Task: estimate the MACE-MPA-0 (machine-learned potential) result for Ta2Ga3Ag3 in P-4m2 (remark: doubtful: the cell and its end members may not have kept one structure).
Answer: enthalpy of mixing ΔH_mix from the I4/mmm end members TaGa₃ and TaAg₃ 128.0 meV atom⁻¹

Q: What does GGA-PBEsol give for Ta₂GaAg₅ in #115 (remark: doubtful: it includes the strain energy of another functional's geometry)?
A: The enthalpy of mixing ΔH_mix from the I4/mmm end members TaGa₃ and TaAg₃ is 21.36 meV atom⁻¹.

Q: What does GGA-PBEsol give for TaGa2Ag in Fmmm (remark: doubtful: it includes the strain energy of another functional's geometry)?
A: The enthalpy of mixing ΔH_mix from the I4/mmm end members TaGa₃ and TaAg₃ is 217.8 meV atom⁻¹.